Computed values

crystal & space group & case & theory & remark & surface energy [J/m^2] \\
\hline
Mn3Ir & P63/mmc & (10-10) surface, 13.4 Å film & GGA-PBEsol & doubtful: it includes the strain energy of another functional's geometry & 3.1 \\